According to RPBE//r2SCAN+rVV10, the reaction Te(C2H5)2(g) → TeC2H5* + C2H5* (dissociative adsorption; TeC2H5 goes to the Sb atom and C2H5 to the Ga atom) at two bonded surface atoms (bare Ga and bare Sb) on clean GaSb(110) (1.58 nm² cell) (remark: r2SCAN+rVV10 missed its lab check on barriers) has an Ea from the adsorbed state of 1.66 eV, a transition-state energy relative to the separated reactants of 1.35 eV and a ΔE‡_rev of 0.80 eV. According to r2SCAN meta-GGA, a vacancy on the aluminum sublattice complexed with substitutional zinc on the aluminum site (V_Al–Zn_Al) in 2H-aluminum nitride (overall spin moment 2 μB when the defect charge is -2, 1 μB when it is -3, metastable arrangement when it is -3) (remark: the pair isn't bound at some charges; such values missed their lab check) has a relaxation energy in charge state -2, from the equilibrium geometry of charge state -3 of 0.52 eV, a mean number of phonons emitted (Huang–Rhys factor) on relaxing in charge state -2 from the charge -3 geometry of 7.5, an effective phonon frequency ħΩ for charge state -2 in the -2/-3 configuration coordinate diagram of 57 meV, a relaxation energy in charge state -3, from the equilibrium geometry of charge state -2 of 0.64 eV, a mean number of phonons emitted (Huang–Rhys factor) on relaxing in charge state -3 from the charge -2 geometry of 8.5 and an effective phonon frequency ħΩ for charge state -3 in the -2/-3 configuration coordinate diagram of 66 meV. According to r2SCAN on HSE06 geometries, a vacancy on the oxygen sublattice complexed with substitutional aluminum on the zirconium site (V_O–Al_Zr) in ordered Hf0.5Zr0.5O2 (Pc) (polar orthorhombic phase, Hf and Zr in alternate (001) planes, charge 0, spin 1/2, on the O site with 2 Hf and 2 Zr at a mean 2.19 Å, about C1 symmetry, nucleus: O with 2 Hf at 2.06 to 2.07 Å and 1 Zr at 2.17 Å, 5.12 Å from the atom with the most spin) (remark: in a test radical the isotropic part was over 25% off the all-electron value) has an a_iso(¹⁷O) of -8.97 MHz and an anisotropic ¹⁷O hyperfine coupling constant b (A∥ = a + 2b) of -1.97 MHz. According to binary-encounter-Bethe (BEB) theory on G0W0 levels//ωB97X-D3(BJ), gaseous nPr (name: propyl radical) (remark: not checked against measurements) has an energy of the electron-impact ionisation cross-section maximum of 72 eV.